Relaxed structures from a DFT study of Mg on Ge's site in Ge4SeS3 (P-1)

They can include metastable forms and reference structures, such as a clean host or a free molecule. Learned potentials proposed many of the starting structures, and made any amorphous part.

A periodic cell (Ge31MgS24Se8), relaxed in r2SCAN+rVV10:
64
Lattice="2.3529 -11.3034 -0.0003 -11.5463 -0.0593 -0.0006 -3.515 2.8268 -10.6645" pbc="T T T"
Ge -1.109 -7.403 -9.519
Ge -10.276 -4.618 -9.46
Ge -6.892 -7.41 -9.424
Ge -8.008 -1.776 -9.423
Ge -11.489 1.019 -9.353
Ge -5.703 1.044 -9.368
S -12.646 -5.063 -9.259
Ge -4.512 -4.664 -9.255
Ge -2.187 -1.775 -9.304
S -9.267 -7.859 -9.091
S -3.488 -7.842 -9.108
S -10.382 -2.2 -9.098
S -8.087 0.637 -9.075
S -6.937 -4.998 -9.031
S -4.568 -2.222 -9.042
S -13.862 0.606 -9.021
S -9.86 -5.005 -7.057
Se -0.648 -7.623 -6.973
S -10.931 0.617 -7.006
S -5.176 0.64 -7
Se -6.394 -7.811 -6.938
S -4.013 -5.084 -6.925
Mg -1.585 -4.751 -6.89
Se -7.511 -2.135 -6.924
Se -1.677 -2.164 -6.828
Ge -3.893 -7.455 -6.714
Ge -9.671 -7.393 -6.734
Ge -7.46 -4.65 -6.672
Ge -10.759 -1.777 -6.709
Ge -4.991 -1.775 -6.697
Ge -8.574 0.987 -6.707
Ge -2.839 1.072 -6.664
Ge -9.912 -9.549 -3.964
Ge -4.157 -9.502 -3.973
Ge -7.695 -6.773 -3.962
Ge -5.305 -3.872 -3.984
Ge -8.869 -1.113 -3.971
Ge -3.069 -1.101 -3.98
Ge -1.895 -6.712 -3.926
Ge -11.086 -3.919 -3.943
S -7.541 -9.175 -3.657
S -1.78 -9.104 -3.68
Se -10.925 -6.44 -3.699
Se -5.175 -6.395 -3.741
S -8.73 -3.52 -3.671
S -2.939 -3.496 -3.655
Se -12.113 -0.774 -3.73
Se -6.358 -0.725 -3.74
S -4.624 -9.164 -1.594
S 1.151 -9.166 -1.598
S -8.052 -6.346 -1.587
S -2.298 -6.316 -1.583
S -5.796 -3.514 -1.609
S -0.005 -3.508 -1.602
S -9.254 -0.699 -1.588
S -3.488 -0.66 -1.608
Ge -7.008 -9.585 -1.303
Ge -1.242 -9.548 -1.307
Ge -8.177 -3.925 -1.299
Ge -2.4 -3.895 -1.297
Ge -5.857 -1.098 -1.252
Ge -10.418 -6.809 -1.181
Ge -4.686 -6.745 -1.248
Ge -11.624 -1.143 -1.239

A periodic cell (Ge31MgS24Se8, charge +2), relaxed in r2SCAN+rVV10 with forces of up to 0.11 eV/Å left:
64
Lattice="2.3529 -11.3034 -0.0003 -11.5463 -0.0593 -0.0006 -3.515 2.8268 -10.6645" pbc="T T T"
Ge -4.848 -4.399 -9.855
Ge -12.572 -7.562 -9.446
Ge -6.809 -7.347 -9.399
Ge -10.5 -4.443 -9.44
Ge -8.038 -1.739 -9.409
Ge -11.441 1.07 -9.364
Ge -2.214 -1.763 -9.336
Ge -5.601 0.849 -9.346
S -3.329 -8.051 -9.147
S -9.178 -7.809 -9.095
S -10.438 -2.104 -9.092
S -4.643 -2.135 -9.096
S -8.017 0.655 -9.072
S -1.611 -5.144 -8.96
S -7.073 -4.948 -8.994
S -13.83 0.615 -9.045
S -3.105 -5.166 -7.417
S -10.002 -4.963 -7.082
S -5.114 0.544 -6.959
S -10.875 0.758 -7.008
Se -0.54 -7.76 -6.938
Se -6.156 -7.678 -6.949
Se -7.579 -2.075 -6.906
Se -1.69 -2.037 -6.85
Ge -3.565 -7.569 -6.833
Ge -9.587 -7.392 -6.765
Ge -5.024 -1.866 -6.687
Ge -10.775 -1.609 -6.671
Ge -2.731 0.966 -6.658
Ge -8.48 1.088 -6.704
Ge -7.569 -4.557 -6.608
Mg -0.953 -4.463 -6.325
Ge -9.896 -9.567 -3.994
Ge -4.152 -9.542 -4.01
Ge -8.905 -1.098 -3.969
Ge -3.092 -1.122 -3.992
Ge -7.732 -6.786 -3.917
Ge -1.958 -6.821 -3.889
Ge -11.145 -3.969 -3.868
Ge -5.405 -3.869 -3.902
S -7.528 -9.177 -3.687
S -1.759 -9.173 -3.687
Se -11 -6.484 -3.69
Se -5.237 -6.384 -3.655
S -8.832 -3.538 -3.676
S -3.011 -3.539 -3.663
Se -12.124 -0.791 -3.729
Se -6.38 -0.759 -3.738
S -4.621 -9.205 -1.627
S 1.164 -9.193 -1.617
S -5.876 -3.518 -1.567
S -0.087 -3.52 -1.606
S -9.264 -0.706 -1.587
S -3.484 -0.714 -1.62
S -8.156 -6.364 -1.515
S -2.413 -6.343 -1.472
Ge -7.016 -9.597 -1.334
Ge -1.22 -9.62 -1.346
Ge -8.273 -3.918 -1.268
Ge -2.502 -3.847 -1.301
Ge -4.811 -6.852 -1.192
Ge 1.042 -6.801 -1.214
Ge -11.632 -1.127 -1.247
Ge -5.878 -1.082 -1.236

A periodic cell (Ge31MgS24Se8), relaxed in r2SCAN+rVV10:
64
Lattice="2.3529 -11.3034 -0.0003 -11.5463 -0.0593 -0.0006 -3.515 2.8268 -10.6645" pbc="T T T"
Mg -1.324 -7.191 -9.76
Ge -6.834 -7.472 -9.391
Ge -10.298 -4.596 -9.378
Ge -8.015 -1.791 -9.402
Ge -2.228 -1.737 -9.406
Ge -5.735 1.03 -9.374
Ge -4.504 -4.62 -9.343
Ge -11.46 1 -9.313
S -3.594 -7.906 -9.156
S -12.662 -4.877 -9.151
S -9.206 -7.89 -9.053
S -6.887 -5.04 -9.062
S -10.372 -2.189 -9.077
S -4.608 -2.2 -9.069
S -13.853 0.62 -9.061
S -8.112 0.603 -9.065
Se -0.61 -7.739 -7.216
S -9.77 -5.034 -7.02
S -3.945 -5.05 -7.018
S -10.936 0.607 -6.957
S -5.185 0.646 -7.016
Se -6.353 -7.825 -6.899
Se -7.504 -2.18 -6.918
Se -1.756 -2.087 -6.915
Ge -3.802 -7.47 -6.784
Ge -1.562 -4.641 -6.775
Ge -9.72 -7.436 -6.711
Ge -7.393 -4.709 -6.704
Ge -10.79 -1.795 -6.701
Ge -4.992 -1.751 -6.708
Ge -8.559 0.965 -6.69
Ge -2.827 1.112 -6.713
Ge -4.16 -9.523 -3.956
Ge -11.071 -3.907 -3.963
Ge -5.298 -3.879 -3.982
Ge -8.796 -1.186 -4.046
Ge -3.077 -1.083 -3.976
Ge -9.906 -9.539 -3.908
Ge -7.693 -6.78 -3.938
Ge -1.933 -6.722 -3.939
Se -10.96 -6.422 -3.691
Se -5.175 -6.406 -3.735
S -8.691 -3.576 -3.668
S -2.929 -3.485 -3.668
Se -12.102 -0.753 -3.692
Se -6.307 -0.748 -3.746
S -7.537 -9.192 -3.584
S -1.802 -9.12 -3.628
S -9.175 -0.773 -1.657
S -4.672 -9.186 -1.56
S -8.059 -6.357 -1.565
S -2.321 -6.292 -1.571
S -5.767 -3.537 -1.606
S -0.021 -3.446 -1.56
S -3.47 -0.671 -1.598
S 1.14 -9.132 -1.498
Ge -6.994 -9.695 -1.286
Ge -8.155 -3.933 -1.292
Ge -2.439 -3.865 -1.294
Ge -11.531 -1.135 -1.255
Ge -1.27 -9.57 -1.248
Ge -10.429 -6.742 -1.174
Ge -4.704 -6.735 -1.227
Ge -5.839 -1.123 -1.241

A periodic cell (Ge31MgS24Se8, charge +2), relaxed in r2SCAN+rVV10 with forces of up to 0.12 eV/Å left:
64
Lattice="2.3529 -11.3034 -0.0003 -11.5463 -0.0593 -0.0006 -3.515 2.8268 -10.6645" pbc="T T T"
Mg -12.883 -7.067 -10.253
Ge -6.834 -7.403 -9.434
Ge -10.347 -4.55 -9.433
Ge -13.736 -1.872 -9.412
Ge -7.973 -1.767 -9.38
Ge -4.515 -4.679 -9.324
Ge -11.418 0.932 -9.339
Ge -5.532 0.924 -9.268
S -9.216 -7.907 -9.15
S -6.934 -5.006 -9.092
S -12.687 -4.882 -9.123
S -4.584 -2.272 -9.084
S -10.355 -2.164 -9.064
S -13.806 0.574 -9.086
S -7.961 0.656 -9.021
S -2.985 -7.979 -8.676
Se -0.936 -7.889 -7.252
Ge -9.981 -7.386 -6.997
S -9.81 -5.055 -7.043
S -5.06 0.464 -6.952
S -10.884 0.623 -6.976
Se -6.466 -7.807 -6.928
S -4.018 -4.977 -6.938
Se -7.483 -2.203 -6.907
Se -1.748 -2.09 -6.907
Ge -7.407 -4.733 -6.722
Ge -1.608 -4.649 -6.727
Ge -4.934 -1.934 -6.693
Ge -10.769 -1.786 -6.687
Ge -8.512 0.98 -6.677
Ge -2.75 0.972 -6.744
Ge -4.086 -7.265 -6.231
Ge -8.762 -1.191 -4.066
Ge -9.849 -9.555 -4.021
Ge -11.079 -3.843 -3.98
Ge -5.298 -3.82 -3.97
Ge -4.183 -9.535 -3.937
Ge -7.74 -6.784 -3.947
Ge -1.984 -6.683 -3.892
Ge -3.061 -1.071 -3.931
Se -11.014 -6.376 -3.765
S -1.826 -9.101 -3.671
Se -5.218 -6.374 -3.739
S -8.682 -3.578 -3.693
Se -12.09 -0.743 -3.713
Se -6.282 -0.738 -3.736
S -7.504 -9.195 -3.609
S -2.918 -3.473 -3.64
S -9.128 -0.778 -1.668
S 1.03 -9.053 -1.639
S -8.104 -6.346 -1.603
S -5.757 -3.537 -1.595
S -0.008 -3.417 -1.563
S -3.445 -0.626 -1.568
S -4.691 -9.194 -1.529
S -2.322 -6.296 -1.53
Ge -7.002 -9.73 -1.338
Ge -1.35 -9.526 -1.338
Ge -10.504 -6.673 -1.276
Ge -8.16 -3.91 -1.322
Ge -2.426 -3.839 -1.275
Ge -11.473 -1.112 -1.294
Ge -4.689 -6.745 -1.174
Ge -5.814 -1.124 -1.232

A periodic cell (Ge31MgS24Se8), relaxed in r2SCAN+rVV10:
64
Lattice="2.3529 -11.3034 -0.0003 -11.5463 -0.0593 -0.0006 -3.515 2.8268 -10.6645" pbc="T T T"
Ge -12.597 -7.444 -9.483
Ge -6.86 -7.318 -9.431
Ge -4.621 -4.606 -9.361
Ge -8.048 -1.777 -9.429
Ge -2.22 -1.787 -9.422
Ge -11.434 1 -9.376
Ge -5.711 1.007 -9.422
Ge -10.301 -4.626 -9.346
S -3.441 -7.846 -9.175
S -9.172 -7.852 -9.107
S -12.687 -5.04 -9.052
S -10.419 -2.206 -9.065
S -4.619 -2.231 -9.104
S -13.829 0.582 -9.086
S -8.099 0.646 -9.072
S -6.993 -4.939 -8.992
S -4.016 -5.02 -7.059
Se -6.344 -7.779 -6.995
Se -0.554 -7.799 -6.959
S -9.817 -5.029 -6.975
S -10.937 0.622 -7.006
S -5.15 0.636 -7.047
Se -7.542 -2.102 -6.921
Se -1.756 -2.13 -6.913
Ge -3.841 -7.413 -6.753
Ge -9.608 -7.435 -6.703
Ge -1.63 -4.656 -6.686
Ge -10.794 -1.779 -6.69
Ge -5.025 -1.756 -6.704
Ge -8.561 0.991 -6.703
Ge -2.77 0.986 -6.724
Ge -7.459 -4.616 -6.612
Ge -7.706 -6.757 -3.96
Ge -5.313 -3.866 -3.982
Ge -9.943 -9.508 -3.868
Ge -4.026 -9.516 -3.936
Ge -1.888 -6.863 -3.903
Ge -11.125 -3.902 -3.95
Ge -8.873 -1.079 -3.937
Ge -3.121 -1.112 -3.872
Se -5.188 -6.387 -3.79
S -7.541 -9.149 -3.675
Se -10.943 -6.427 -3.711
S -8.749 -3.492 -3.67
S -2.939 -3.541 -3.666
Se -12.148 -0.747 -3.72
Se -6.351 -0.738 -3.72
S -1.736 -9.181 -3.354
S -4.646 -9.153 -1.615
S -8.052 -6.308 -1.586
S -2.325 -6.34 -1.571
S -5.825 -3.553 -1.605
S -0.041 -3.485 -1.586
S -9.27 -0.671 -1.574
S 1.305 -9.084 -1.491
S -3.49 -0.868 -1.501
Ge -7.026 -9.538 -1.315
Ge -4.707 -6.741 -1.299
Ge -8.201 -3.906 -1.322
Ge -2.443 -3.913 -1.303
Ge -10.405 -6.772 -1.22
Ge -5.848 -1.156 -1.233
Ge -11.636 -1.13 -1.248
Mg -0.992 -9.78 -0.981

A periodic cell (Ge31MgS24Se8, charge +2), relaxed in r2SCAN+rVV10:
64
Lattice="2.3529 -11.3034 -0.0003 -11.5463 -0.0593 -0.0006 -3.515 2.8268 -10.6645" pbc="T T T"
Ge -2.27 -1.774 -9.54
Ge -8.089 -1.729 -9.475
Ge -12.527 -7.504 -9.376
Ge -6.876 -7.273 -9.432
Ge -11.412 1.016 -9.39
Ge -5.692 0.984 -9.364
Ge -10.296 -4.631 -9.319
Ge -4.695 -4.621 -9.34
S -4.659 -2.24 -9.202
S -3.373 -7.904 -9.066
S -9.18 -7.837 -9.105
S -10.448 -2.196 -9.085
S -13.843 0.575 -9.13
S -8.099 0.706 -9.119
S -12.683 -5.093 -9.013
S -7.039 -4.898 -8.985
S -4.055 -4.987 -7.066
Se -6.392 -7.737 -6.997
S -9.832 -5.03 -6.953
Se -7.58 -2.057 -6.966
S -10.945 0.633 -7.023
S -5.14 0.602 -7.049
Se -0.544 -7.865 -6.88
Se -1.75 -2.18 -6.924
Ge -5.066 -1.793 -6.8
Ge -2.754 0.925 -6.78
Ge -9.583 -7.446 -6.686
Ge -3.92 -7.37 -6.656
Ge -1.661 -4.702 -6.706
Ge -10.753 -1.765 -6.716
Ge -8.577 1.028 -6.742
Ge -7.49 -4.572 -6.596
Ge -2.826 -1.397 -4.477
Ge -7.766 -6.733 -4.002
Ge -2.052 -6.357 -3.964
Ge -11.078 -3.85 -3.96
Ge -5.26 -3.863 -4.016
Ge -8.985 -1.006 -4.027
Ge -9.981 -9.501 -3.833
Ge -3.774 -9.495 -3.764
Se -5.253 -6.375 -3.791
Se -6.482 -0.653 -3.822
S -7.562 -9.119 -3.696
Se -11.076 -6.38 -3.746
S -2.795 -3.799 -3.72
S -8.717 -3.421 -3.725
Se -12.101 -0.753 -3.735
S -1.548 -9.988 -2.952
S -3.669 -0.502 -1.876
S -5.777 -3.445 -1.664
S -4.646 -9.12 -1.569
S -2.358 -6.387 -1.57
S -8.122 -6.245 -1.646
S 0.053 -3.526 -1.556
S -9.322 -0.633 -1.63
S 1.378 -9.044 -1.454
Ge -8.184 -3.842 -1.388
Ge -6.022 -1.05 -1.351
Ge -7.077 -9.504 -1.334
Ge -4.766 -6.718 -1.277
Ge -2.338 -3.959 -1.253
Ge -10.452 -6.737 -1.25
Ge -11.64 -1.154 -1.214
Mg -0.797 -9.697 -0.512

A periodic cell (Ge31MgS24Se8), relaxed in r2SCAN+rVV10:
64
Lattice="2.3529 -11.3034 -0.0003 -11.5463 -0.0593 -0.0006 -3.515 2.8268 -10.6645" pbc="T T T"
Ge -12.611 -7.451 -9.517
Ge -6.845 -7.359 -9.451
Ge -8.05 -1.794 -9.455
Ge -10.296 -4.642 -9.374
Ge -4.587 -4.627 -9.379
Ge -2.231 -1.787 -9.445
Ge -11.453 0.987 -9.396
Ge -5.726 1.002 -9.444
S -3.445 -7.857 -9.193
S -9.17 -7.867 -9.132
S -12.687 -5.046 -9.084
S -10.419 -2.225 -9.091
S -4.622 -2.244 -9.123
S -13.848 0.579 -9.101
S -8.112 0.627 -9.099
S -6.97 -4.97 -9.024
S -4.004 -5.036 -7.07
S -5.17 0.633 -7.069
Se -6.346 -7.803 -7.007
Se -0.567 -7.797 -6.991
S -9.806 -5.046 -7.004
S -10.949 0.608 -7.027
Se -7.544 -2.127 -6.95
Se -1.763 -2.134 -6.938
Ge -3.831 -7.439 -6.794
Ge -9.616 -7.452 -6.736
Ge -1.622 -4.657 -6.716
Ge -7.446 -4.641 -6.651
Ge -10.804 -1.794 -6.715
Ge -5.034 -1.761 -6.725
Ge -8.573 0.968 -6.727
Ge -2.792 0.988 -6.735
Ge -4.069 -9.548 -4.019
Ge -7.694 -6.783 -3.986
Ge -1.886 -6.837 -3.988
Ge -11.117 -3.912 -3.979
Ge -5.295 -3.894 -4.007
Ge -8.878 -1.114 -3.975
Ge -9.93 -9.525 -3.903
Ge -3.12 -1.14 -3.901
Se -10.938 -6.434 -3.754
Se -5.175 -6.413 -3.807
Se -6.359 -0.767 -3.765
S -7.532 -9.178 -3.694
S -2.923 -3.562 -3.68
S -8.74 -3.521 -3.698
Se -12.153 -0.761 -3.738
S -1.755 -9.183 -3.544
S -4.611 -9.185 -1.667
S -2.3 -6.391 -1.622
S -8.053 -6.332 -1.616
S -5.82 -3.566 -1.635
S -0.026 -3.504 -1.609
S -9.263 -0.699 -1.606
S 1.269 -9.093 -1.528
S -3.508 -0.85 -1.532
Ge -6.996 -9.574 -1.335
Ge -10.41 -6.779 -1.255
Ge -4.679 -6.777 -1.319
Ge -2.417 -3.956 -1.32
Ge -8.195 -3.93 -1.348
Ge -5.863 -1.17 -1.268
Ge -11.633 -1.146 -1.266
Mg -1.066 -9.733 -1.191

A periodic cell (Ge31MgS24Se8), relaxed in r2SCAN+rVV10:
64
Lattice="2.3529 -11.3034 -0.0003 -11.5463 -0.0593 -0.0006 -3.515 2.8268 -10.6645" pbc="T T T"
Ge -1.084 -7.372 -9.493
Ge -6.85 -7.348 -9.426
Ge -10.31 -4.619 -9.355
Ge -8.044 -1.771 -9.427
Ge -2.228 -1.768 -9.423
Ge -11.458 1.009 -9.375
Ge -5.72 1.028 -9.412
Ge -4.586 -4.611 -9.349
S -9.177 -7.847 -9.107
S -3.454 -7.84 -9.142
S -12.7 -5.024 -9.064
S -10.416 -2.202 -9.071
S -4.62 -2.223 -9.102
S -13.85 0.599 -9.079
S -8.108 0.649 -9.076
S -6.971 -4.954 -9.003
Se -6.347 -7.79 -6.982
Se -0.565 -7.775 -6.978
S -9.806 -5.021 -6.989
S -4.002 -5.017 -7.039
S -10.951 0.626 -7.006
S -5.169 0.647 -7.043
Se -7.545 -2.112 -6.923
Se -1.768 -2.112 -6.913
Ge -3.833 -7.42 -6.754
Ge -9.618 -7.426 -6.713
Ge -1.618 -4.637 -6.694
Ge -10.804 -1.773 -6.696
Ge -5.029 -1.747 -6.708
Ge -8.575 0.982 -6.706
Ge -2.791 1.012 -6.709
Ge -7.445 -4.627 -6.63
Ge -4.122 -9.527 -4.015
Ge -7.705 -6.765 -3.958
Ge -1.919 -6.779 -3.987
Ge -11.118 -3.888 -3.965
Ge -5.296 -3.872 -3.973
Ge -8.881 -1.098 -3.95
Ge -9.938 -9.505 -3.881
Ge -3.121 -1.124 -3.871
Se -5.186 -6.394 -3.772
S -7.546 -9.161 -3.661
Se -10.955 -6.412 -3.748
S -8.74 -3.504 -3.673
Se -12.157 -0.739 -3.707
Se -6.367 -0.742 -3.739
S -1.795 -9.139 -3.619
S -2.924 -3.539 -3.64
S -4.613 -9.169 -1.646
S -2.298 -6.391 -1.602
S -8.07 -6.312 -1.591
S -5.82 -3.544 -1.606
S -0.019 -3.494 -1.587
S -9.266 -0.685 -1.578
S 1.222 -9.066 -1.512
S -3.524 -0.794 -1.508
Mg -1.138 -9.66 -1.28
Ge -7.003 -9.562 -1.304
Ge -4.683 -6.765 -1.288
Ge -8.198 -3.906 -1.323
Ge -2.402 -3.948 -1.283
Ge -10.435 -6.749 -1.249
Ge -11.634 -1.135 -1.235
Ge -5.872 -1.145 -1.239

A periodic cell (Ge71MgS54Se18), relaxed in r2SCAN+rVV10:
144
Lattice="6.8548 8.5378 -10.6638 6.9353 8.5062 10.6651 10.3842 -8.4173 -10.6642" pbc="T T T"
Ge 14.564 1.165 -17.367
Ge 14.346 -0.913 -14.571
Ge 16.512 1.766 -14.556
Ge 13.095 4.735 -14.641
Ge 18.85 4.754 -14.615
Se 13.229 2.212 -14.415
S 15.466 5.09 -14.334
S 21.224 5.143 -14.334
S 16.631 -0.553 -14
S 10.322 2.23 -12.256
S 12.596 5.04 -12.268
S 18.356 5.088 -12.253
S 11.477 -3.416 -12.242
S 13.725 -0.569 -12.239
S 16.051 2.289 -12.226
Ge 11.354 -0.984 -11.962
Ge 10.21 4.648 -11.976
Ge 15.956 4.703 -11.966
Ge 13.671 1.852 -11.929
Ge 12.537 7.453 -11.919
Ge 18.3 7.501 -11.91
Ge 10.497 -7.344 -9.405
Ge 12.839 -4.532 -9.377
Ge 9.318 -1.677 -9.435
Ge 15.073 -1.555 -9.433
Ge 11.627 1.15 -9.357
Ge 17.317 1.171 -9.383
Ge 8.138 3.972 -9.406
Ge 13.891 4.013 -9.416
Ge 19.705 4.016 -9.432
Ge 10.461 6.791 -9.351
Ge 16.229 6.815 -9.376
Ge 22.022 6.846 -9.349
S 10.447 -4.923 -9.073
S 12.76 -2.075 -9.122
S 9.244 0.738 -9.067
S 17.306 3.546 -9.115
S 11.52 3.571 -9.072
S 8.076 6.386 -9.062
S 13.84 6.429 -9.067
S 19.633 6.435 -9.076
S 10.344 9.212 -9.067
S 16.135 9.23 -9.079
S 21.91 9.269 -9.075
S 14.95 0.828 -9.013
S 7.58 -4.965 -7.004
S 6.381 0.688 -7.003
S 12.124 0.723 -6.987
S 5.214 6.34 -6.983
S 10.977 6.374 -6.992
S 16.768 6.374 -7.02
Se 9.818 -2.084 -6.949
Se 8.612 3.58 -6.918
Se 14.378 3.64 -6.921
Se 7.435 9.222 -6.905
Se 13.208 9.268 -6.934
Se 18.987 9.27 -6.93
Ge 9.954 -4.614 -6.702
Ge 6.511 -1.716 -6.719
Ge 12.317 -1.679 -6.725
Ge 8.752 1.05 -6.694
Ge 5.352 3.937 -6.695
Ge 11.119 3.972 -6.698
Ge 16.895 3.979 -6.719
Ge 7.589 6.692 -6.689
Ge 13.349 6.742 -6.695
Ge 19.139 6.744 -6.706
Ge 9.945 9.617 -6.693
Ge 15.715 9.668 -6.718
Ge 14.477 1.122 -6.634
Ge 8.463 -1.046 -3.961
Ge 14.221 -0.992 -3.952
Ge 5.06 1.833 -3.967
Ge 10.814 1.887 -3.953
Ge 16.587 1.933 -3.96
Ge 15.432 7.573 -3.969
Ge 17.659 10.321 -3.963
Ge 14.255 13.221 -3.97
Ge 7.251 4.612 -3.865
Ge 13.048 4.663 -3.945
Ge 18.841 4.693 -3.937
Ge 9.645 7.568 -3.867
Ge 11.896 10.304 -3.948
Se 16.735 -0.598 -3.76
Se 5.196 -0.692 -3.747
Se 10.971 -0.643 -3.736
S 7.429 2.183 -3.674
S 13.188 2.256 -3.662
S 18.96 2.28 -3.666
Se 4.031 4.964 -3.706
Se 9.769 5.027 -3.701
Se 15.563 5.046 -3.733
S 12.048 7.905 -3.668
S 17.801 7.921 -3.665
Se 8.633 10.651 -3.705
Se 14.404 10.701 -3.743
S 16.627 13.569 -3.672
S 2.269 -0.668 -1.6
S 8.053 -0.656 -1.596
S 13.823 -0.592 -1.588
S 4.534 2.116 -1.597
S 10.323 2.197 -1.587
S 16.1 2.228 -1.593
S 12.649 5.063 -1.58
S 14.95 7.884 -1.602
S 11.514 10.743 -1.581
S 13.759 13.541 -1.605
S 6.86 4.836 -1.498
S 9.325 7.907 -1.498
Ge 2.157 1.747 -1.315
Ge 7.928 1.773 -1.311
Ge 13.713 1.831 -1.304
Ge 12.557 7.497 -1.309
Ge 14.884 10.298 -1.255
Ge 11.375 13.151 -1.314
Ge 13.688 15.952 -1.271
Ge 4.505 4.518 -1.226
Ge 10.278 4.614 -1.241
Ge 16.043 4.648 -1.246
Ge 9.155 10.277 -1.222
Mg 7.027 7.226 -0.971
Ge 5.862 1.101 1.241
Ge 11.66 1.132 1.248
Ge 8.195 3.887 1.247
Ge 10.522 6.822 1.184
Ge 13.992 3.954 1.304
Ge 12.822 9.629 1.299
S 8.119 6.346 1.482
S 5.808 3.519 1.595
S 11.606 3.549 1.593
S 13.888 6.381 1.584
S 10.434 9.228 1.593
S 12.697 12.047 1.598
S 8.726 3.534 3.626
S 7.542 9.169 3.586
S 2.957 3.487 3.658
Se 5.187 6.378 3.665
Se 10.936 6.395 3.697
Se 9.774 12.049 3.729
Ge 7.685 6.773 3.871
Ge 5.326 3.842 3.957
Ge 11.096 3.875 3.954
Ge 9.92 9.527 3.95
Ge 9.627 7.431 6.701

A periodic cell (Ge31MgS24Se8), relaxed in r2SCAN+rVV10:
64
Lattice="2.3529 -11.3034 -0.0003 -11.5463 -0.0593 -0.0006 -3.515 2.8268 -10.6645" pbc="T T T"
Ge -1.08 -7.373 -9.485
Ge -6.841 -7.361 -9.404
Ge -8.043 -1.777 -9.426
Ge -2.226 -1.763 -9.428
Ge -11.453 1.007 -9.378
Ge -5.718 1.028 -9.411
Ge -10.293 -4.628 -9.35
Ge -4.583 -4.617 -9.336
S -9.178 -7.853 -9.102
S -3.448 -7.845 -9.133
S -12.685 -5.023 -9.063
S -10.417 -2.21 -9.076
S -4.618 -2.226 -9.109
S -13.846 0.6 -9.084
S -8.106 0.643 -9.076
S -6.969 -4.962 -8.999
Se -6.338 -7.804 -6.964
Se -0.554 -7.782 -6.975
S -9.8 -5.02 -6.98
S -3.989 -5.017 -7.029
S -10.944 0.628 -7.013
S -5.16 0.649 -7.044
Se -7.54 -2.12 -6.927
Se -1.762 -2.122 -6.926
Ge -3.823 -7.422 -6.75
Ge -9.608 -7.426 -6.712
Ge -1.608 -4.643 -6.696
Ge -10.802 -1.771 -6.704
Ge -5.023 -1.748 -6.714
Ge -8.567 0.97 -6.707
Ge -2.782 1.001 -6.713
Ge -7.438 -4.634 -6.626
Ge -4.14 -9.521 -4.03
Ge -7.705 -6.773 -3.958
Ge -1.906 -6.765 -4
Ge -11.118 -3.885 -3.967
Ge -5.303 -3.862 -3.973
Ge -9.941 -9.503 -3.884
Ge -8.883 -1.107 -3.949
Ge -3.128 -1.119 -3.864
Se -5.186 -6.387 -3.784
S -7.55 -9.168 -3.659
S -1.809 -9.135 -3.665
Se -10.945 -6.406 -3.743
S -8.744 -3.512 -3.672
Se -12.16 -0.737 -3.715
Se -6.372 -0.737 -3.74
S -2.929 -3.534 -3.644
S -4.609 -9.17 -1.663
S -2.292 -6.383 -1.615
S -8.061 -6.319 -1.592
S -5.819 -3.542 -1.604
S -0.021 -3.496 -1.589
S -9.263 -0.689 -1.578
S 1.23 -9.075 -1.516
S -3.516 -0.78 -1.503
Ge -6.997 -9.568 -1.301
Mg -1.145 -9.636 -1.334
Ge -4.677 -6.762 -1.307
Ge -8.196 -3.915 -1.319
Ge -2.405 -3.942 -1.286
Ge -10.427 -6.756 -1.246
Ge -11.639 -1.136 -1.246
Ge -5.873 -1.141 -1.246

A periodic cell (Ge31MgS24Se8), relaxed in HSE06:
64
Lattice="2.3529 -11.3034 -0.0003 -11.5463 -0.0593 -0.0006 -3.515 2.8268 -10.6645" pbc="T T T"
Ge -12.603 -7.434 -9.475
Ge -6.872 -7.312 -9.423
Ge -4.635 -4.605 -9.359
Ge -8.063 -1.771 -9.419
Ge -2.229 -1.776 -9.418
Ge -11.442 1.003 -9.375
Ge -5.721 1.004 -9.422
Ge -10.307 -4.617 -9.347
S -3.439 -7.853 -9.17
S -9.175 -7.85 -9.102
S -12.687 -5.031 -9.051
S -10.427 -2.203 -9.055
S -4.622 -2.237 -9.1
S -13.834 0.589 -9.083
S -8.106 0.646 -9.069
S -7.002 -4.936 -8.992
S -4.014 -5.012 -7.072
S -5.151 0.639 -7.061
Se -6.358 -7.781 -6.996
Se -0.565 -7.794 -6.961
S -9.815 -5.025 -6.988
S -10.942 0.626 -7.017
Se -7.555 -2.106 -6.922
Se -1.77 -2.125 -6.916
Ge -3.854 -7.4 -6.77
Ge -9.617 -7.426 -6.71
Ge -1.637 -4.652 -6.698
Ge -10.809 -1.771 -6.69
Ge -5.036 -1.75 -6.711
Ge -8.574 0.989 -6.711
Ge -2.778 0.987 -6.733
Ge -7.463 -4.621 -6.618
Ge -7.693 -6.771 -3.953
Ge -5.3 -3.869 -3.967
Ge -9.935 -9.506 -3.859
Ge -4.018 -9.516 -3.926
Ge -1.88 -6.861 -3.9
Ge -11.117 -3.898 -3.94
Ge -8.866 -1.095 -3.935
Ge -3.114 -1.117 -3.866
Se -5.179 -6.391 -3.789
S -7.538 -9.158 -3.659
Se -10.932 -6.424 -3.712
S -8.745 -3.502 -3.659
S -2.933 -3.538 -3.655
Se -12.144 -0.745 -3.71
Se -6.346 -0.742 -3.718
S -1.737 -9.173 -3.351
S -4.648 -9.156 -1.619
S -8.048 -6.313 -1.593
S -2.317 -6.327 -1.579
S -5.821 -3.556 -1.605
S -0.034 -3.491 -1.586
S -9.265 -0.677 -1.582
S 1.321 -9.088 -1.49
S -3.485 -0.873 -1.501
Ge -7.02 -9.55 -1.311
Ge -4.69 -6.746 -1.305
Ge -8.193 -3.915 -1.323
Ge -2.432 -3.91 -1.305
Ge -11.624 -1.14 -1.252
Ge -10.398 -6.781 -1.229
Ge -5.837 -1.161 -1.24
Mg -0.978 -9.783 -0.982
